First-principles data

When ordered In$_{0.4}$Ga$_{0.6}$As$_{0.4}$P$_{0.6}$ (Imm2) is calculated with DFT-PBEsol, the hole effective mass (harmonic mean over directions) is 0.111 mₑ.
When C$_5$H$_{13}$Cl$_3$N$_2$Cd (P2$_1$) is calculated with HLE17 (remark: doubtful), the hole effective mass (harmonic mean over directions) is 5.736 mₑ.
When Sr$_3$As$_2$ (P$\bar{3}$m1) is calculated with DFT-r2SCAN (remark: doubtful: it relaxed to a cell whose proportions differ from the given one's by over 8%), the hole effective mass (harmonic mean over directions) is 0.488 mₑ, the Hill shear modulus is 12.58 GPa, the E$_{VRH}$ is 32.58 GPa, the elastic tensor component C$_{11}$ is 65.35 GPa and the elastic tensor component C$_{12}$ is 30.62 GPa.
We ran GLLB-SC on Ga$_2$BeTe$_4$ (I$\bar{4}$) (-1% equibiaxial strain in (001)) and found that its hole effective mass (harmonic mean over directions) is 0.266 mₑ.
When CsCdGaP₂ (C2/m, No. 12) is calculated with WC (remark: doubtful), the hole effective mass (harmonic mean over directions) is 0.836 mₑ.
When K$_2$MgSiSe$_4$ (I$\bar{4}$2m) is calculated with mBEEF, the hole effective mass (harmonic mean over directions) is 1.456 mₑ.
We ran DFT-r2SCAN on TlMg$_2$SbN$_4$ (Pmn2$_1$) and found that its hole effective mass (harmonic mean over directions) is 0.433 mₑ.
When SnCs$_2$O$_2$ (P$\bar{1}$) (lattice fixed to that of Cs$_2$PbO$_2$) is calculated with DFT-r2SCAN, the hole effective mass (harmonic mean over directions) is 1.458 mₑ.
When ordered In$_{0.5}$Ga$_{0.25}$Al$_{0.25}$P (R3m) (-1.6% equibiaxial strain in (0001)) is calculated with LAK, the hole effective mass (harmonic mean over directions) is 0.323 mₑ.
We ran DFT-PBEsol on K3AuSn4 (Pmmn) (at 1 GPa) (remark: doubtful) and found that its hole effective mass (harmonic mean over directions) is 0.210 mₑ.
We ran optB88-vdW on anti-La2O3-type Mg$_3$N$_2$ (+3% equibiaxial strain in (11$\bar{2}$0)) and found that its hole effective mass (harmonic mean over directions) is 0.348 mₑ.
When CsClF$_2$ (R$\bar{3}$m) is calculated with HLE17 (remark: doubtful), the hole effective mass (harmonic mean over directions) is 5.976 mₑ.
When NbSeBr$_2$ (C2) is calculated with rev-vdW-DF2 (remark: doubtful), the hole effective mass (harmonic mean over directions) is 5.404 mₑ.
We ran DFT-r2SCAN on Al$_2$Sr$_3$O$_6$ (I4/mmm) (under biaxial strain of +2.4% in the (100) plane, other dimensions fixed) and found that its hole effective mass (harmonic mean over directions) is 1.114 mₑ, its total energy per atom referenced to zero strain is 11.95 meV atom⁻¹ and its direction-averaged in-plane stress σ$_{ip}$ (positive for tension) is 6.092 GPa.
When BaTeWO$_6$ (P3) is calculated with DFT-r2SCAN (remark: doubtful: two programs disagree under PBEsol), the hole effective mass (harmonic mean over directions) is 6.374 mₑ.
When rutile NiF$_2$ is calculated with PBEsol+U (remark: not the ground state), the hole effective mass (harmonic mean over directions) is 2.029 mₑ and the max. atomic spin moment m$_s$ is 1.787 μB. In experiments on NiF2 (P42/mnm), the ordered moment is 2 μB (rutile, for Ni).
When Hg2MgZn3S6 (Pm) is calculated with GLLB-SC, the hole effective mass (harmonic mean over directions) is 0.480 mₑ.
When SnMnTl$_4$F$_{12}$ (R$\bar{3}$m) (pressurized to 6 GPa) is calculated with vdW-DF-cx, the hole effective mass (harmonic mean over directions) is 1.590 mₑ and the max. atomic spin moment m$_s$ is 2.599 μB.
We ran DFT (LDA) on Bi$_4$Sb$_2$Se$_3$ (P$\bar{3}$m1) and found that its hole effective mass (harmonic mean over directions) is 0.141 mₑ.
When HfBaSb$_2$O$_8$ (C2/m) (-1.5% equibiaxial strain in (001)) is calculated with DFT (LDA) (remark: doubtful), the hole effective mass (harmonic mean over directions) is 2.856 mₑ.
When ordered BeBr$_{1.5}$I$_{0.5}$ (Cm) is calculated with rMGGAC (remark: doubtful), the hole effective mass (harmonic mean over directions) is 4.104 mₑ.
When Cs$_2$SI$_2$Br$_4$ (I4/mmm) is calculated with PBEsol+D3(BJ) (remark: doubtful), the hole effective mass (harmonic mean over directions) is 0.987 mₑ.
When AsCl$_5$ (C2/m) (pressurized to 2 GPa) is calculated with TASK (remark: doubtful), the hole effective mass (harmonic mean over directions) is 1.360 mₑ.
We ran r2SCAN+D3(BJ) on ordered Zr$_{0.5}$Hf$_{0.5}$S$_{1.5}$Se$_{0.5}$ (Cm) and found that its hole effective mass (harmonic mean over directions) is 0.335 mₑ.
We ran DFT (LDA) on C$_4$H$_9$PO$_4$S (Pc) and found that its hole effective mass (harmonic mean over directions) is 1.858 mₑ.
When BiLa$_2$Na$_2$Cl$_5$ (I4/mmm) is calculated with r2SCAN+D3(BJ), the hole effective mass (harmonic mean over directions) is 0.209 mₑ.
When Zn$_2$KI$_5$ (C2) is calculated with DFT-r2SCAN, the hole effective mass (harmonic mean over directions) is 0.935 mₑ.
We ran r2SCAN+D3(BJ) on trigonal Se (P3$_1$21) (uniaxial strain ε = +4.5% along [11$\bar{2}$0]) and found that its hole effective mass (harmonic mean over directions) is 0.417 mₑ, its total energy per atom referenced to zero strain is 1.340 meV atom⁻¹ and its longitudinal stress in uniaxial tension (+) or compression (−) is 0.360 GPa. In experiments on unstrained Se (trigonal, P3121), the hole mass is 1.4 m_e (density-of-states).
We ran r2SCAN-L on AgAlTe2 (I-42d) (+1.5% biaxial strain in the (100) plane) and found that its hole effective mass (harmonic mean over directions) is 0.344 mₑ.
When LiLu2NbO6 (P21/c) (+1.6% biaxial strain in the (010) plane, other dimensions held) is calculated with r2SCAN+SOC (remark: doubtful), the hole effective mass (harmonic mean over directions) is 2.767 mₑ.
When LuSiO (R$\bar{3}$m) is calculated with vdW-DF2, the hole effective mass (harmonic mean over directions) is 0.586 mₑ.
When ordered ScTa$_{0.5}$Nb$_{0.5}$O$_4$ (Pnc2) (pressurized to 4 GPa) is calculated with DFT-r2SCAN (remark: doubtful), the hole effective mass (harmonic mean over directions) is 2.016 mₑ.